1. Y3SnN (space group Pm-3m): r²SCAN interband part of Im ε(ω) at a photon energy of 0.5 eV 1.9, interband part of Im ε(ω) at a photon energy of 0.75 eV 0.67, interband part of Im ε(ω) at a photon energy of 1 eV 19, interband part of Im ε(ω) at a photon energy of 1.25 eV 30, interband part of Im ε(ω) at a photon energy of 1.5 eV 19, interband part of Im ε(ω) at a photon energy of 2 eV 7.5
2. BaAgZn3 (space group Fmm2): r²SCAN bulk elastic modulus 49 GPa